Calculated properties

With r2SCAN, we obtain for Nb7Au [P4/mmm, tetragonal] a lowest q = 0 optical phonon frequency ν_opt (minus sign if imaginary) of 93.90 cm-1.